Calculated properties

The recoil ejection of Cl from the surface of Si(100)-(2×1), with one H on each dimer atom, then modified (added HCl: 3.4 per nm²) (kick along the outward normal to the Cl atom, which has 1 Cl-Si bond to the surface and is outermost, 1.18 nm² cell at 0 K, one trajectory after a recoil of 4.685 eV) was studied in r2SCAN molecular dynamics, where its normal translational energy En of Cl at time 10.31 fs equals 4.06 eV, its normal translational energy En of Cl at time 22.53 fs equals 2.82 eV, its normal translational energy En of Cl at time 37.93 fs equals 1.48 eV, its normal translational energy En of Cl at time 59.93 fs equals 0.27 eV and its normal translational energy En of Cl at time 136.93 fs equals 0.01 eV.